Q: What does PBEsol give for fcc copper?
A: The cell length a is 3.579 Å.
Experimentally, it has a = 3.608 Å (fcc, 293 K).

Q: What does PBEsol give for the (010) SnGeO4 surface in P2_1/c (thickness t = 7.0 Å)?
A: The CBM depth below vacuum is 6.26 eV.

Task: estimate the MACE-MPA-0+D3(BJ) (machine-learned potential) result for Hf2Se3S in P-3m1.
Answer: Voigt–Reuss–Hill shear modulus 28.67 GPa, modulus of elasticity (Hill average) 68.80 GPa, elastic stiffness c11 124.2 GPa, elastic stiffness c12 18.70 GPa, elastic stiffness c13 10.58 GPa and elastic stiffness c33 49.75 GPa

Task: estimate the PBEsol result for a Ga-for-Si substitution in SnSi3Ge4 in P-43m (1/12 substitution).
Answer: cell length a 5.697 Å, average distance from the impurity site to the 4 nearest atoms 2.461 Å and relative change in volume per atom 0.459 %

Q: What does PBEsol give for the (001) ditantalum boride surface in Pbcn (thickness t = 5.6 Å)?
A: The surface formation energy is 2.98 J/m².

Task: estimate the PBE0@PBE result for indium gallium zinc oxide in R3m.
Answer: theoretical largest energy gap near the Fermi level 3.880 eV and theoretical HOMO-LUMO energy gap ΔEHL 3.880 eV
Measurements on InGaZnO4 (phase not stated) find a band gap of 3.4 eV.

Task: estimate the PBE result for a Hf-for-Sn substitution in cubic perovskite strontium tin oxide (1/8 substitution).
Answer: ΔE_sub -6.29 eV

Task: estimate the PBEsol result for the (11-20) MgZnO2 surface in R3m (thickness t = 4.9 Å).
Answer: surface formation energy 1.27 J/m²

Task: estimate the PBE result for a neutral H interstitial in Ti3WCN in Imm2 (30-atom cell).
Answer: average DOS within approximately ±0.4 eV of the Fermi level 0.523 states/eV per atom

Q: What does PET-MAD-S 1.6+D3(BJ) (machine-learned potential) give for Al3InGaAs5 in Pm?
A: The Voigt–Reuss–Hill shear modulus is 36.43 GPa, the modulus of elasticity (Hill average) is 92.40 GPa, the frequency of the highest optical mode at Γ in the computed cell is 388.0 cm⁻¹ and the In4GaAs5–Al4GaAs5 mixing energy (R3m endmembers as reference) is 6.650 meV/atom.

Q: What does PBE give for a S-for-As substitution in indium(III) arsenide in I-4m2 (-1% equibiaxial strain parallel to (001), S doping level 25%)?
A: The theoretical HOMO-LUMO energy gap ΔEHL is 0.000 eV.

Q: What does PBEsol give for a (001) film of HfO2 (about 8 Å thick, with W for the outermost Hf)?
A: The IP is 3.77 eV.

Task: estimate the PBE result for a neutral Ge vacancy defect (site 4 of 4) in GeSi3 in P3m1 (48-atom supercell, Si-rich conditions) (remark: doubtful: it includes the strain energy of another functional's geometry).
Answer: defect formation energy 3.11 eV

Q: What does PET-OMat-S (machine-learned potential) give for Ru5Ni in Pmn2_1?
A: The average volume per atom is 13.4 Å3/atom.

Q: What does r²SCAN give for neutral H in an interstitial position in wurtzite boron nitride (36-atom simulation cell)?
A: The total spin moment per cell is 1 Bohr magnetons and the max. atomic spin moment ms is 0.366 Bohr magnetons.

Task: estimate the PBEsol result for the (001) surface of rock-salt TiN in Fm-3m (19.1 Å film).
Answer: workfunction 3.03 eV
Experiment gives TiN (Fm-3m) a work function of 4.7 eV.

Q: What does PET-MAD-S 1.6 (machine-learned potential) give for W2Ta in P-3m1?
A: The average volume per atom is 16.5 Å3/atom.

Task: estimate the LDA result for the (001) surface of NiAl2 in Immm (16.0 Å film).
Answer: surface formation energy 1.83 J/m²

Q: What does WC give for the (001) Cu2MnSn surface in Cmcm (thickness t = 6.5 Å)?
A: The magnetic moment per atom is 0.97 Bohr magnetons per atom.

Q: What does PBEsol give for the (100) Mg5ZnO6 surface in C2/m (thickness t = 19.0 Å)?
A: The surface formation energy is 1.00 J/m².

Task: estimate the Tersoff (force field) result for the (110) SC16 gallium(III) arsenide surface (thickness t = 7.3 Å) (remark: doubtful: the cells may differ in a second way, such as a distortion that only some of them made, so their differences needn't come from the stated change).
Answer: surface formation energy 0.80 J/m²
Experiment gives GaAs (zinc-blende, F-43m) a surface energy of 0.86 J/m² ((110) face).

Task: estimate the rSCAN result for a neutral Al vacancy defect in NaTl-type lithium aluminide (32-atom simulation cell).
Answer: average DOS within approximately ±0.4 eV of the Fermi level 0.166 states/eV per atom

Task: estimate the LDA result for a Ge-for-Sc substitution in YScAl2O6 in R3 (1/4 substitution).
Answer: total spin moment per cell 1 Bohr magnetons and max. atomic spin moment ms 0.145 Bohr magnetons

Q: What does LDA give for the (010) Ti2HfCN2 surface in Imm2 (thickness t = 8.7 Å)?
A: The average DOS within approximately ±0.2 eV of the Fermi level is 0.296 states/eV per atom.